[ωB97M-V//ωB97X-D3(BJ)] gaseous InMe2(OH2), name: aquadimethylindium: RMS orbital radius r_rms of the additional electron in the fragmented negative ion = 2.3 angstrom